Calculated properties

## TiN(001)/monoclinic HfO₂(010)/TiN(001) capacitor, Hf atom (bonded to 5 O at 1.96 to 2.29 Å, 1 H at 2.07 Å and 1 N at 2.29 Å; bonded to the added H; 2.5 Å into the monoclinic HfO2(010) from the electrode's outer plane) at interstitial H (1.7 Å into the monoclinic HfO2(010) from the electrode's outer plane) in a stack
LAK ΔSCF on r²SCAN geometries results
remark: atoms' shifts narrowly missed their lab check; one small model of the interface; the stack has a lower, rebuilt form; includes a wider rearrangement of the stack; atoms move off their sites; a final state screened by an electron from the metal, up to 1 eV under the poorly screened one; the oxide's binding energies are probably too high
difference of the Hf 4f binding energy from that of gaseous HfF4 (the solid's counted from the Fermi level, and the gas's from the vacuum level): -8.23 eV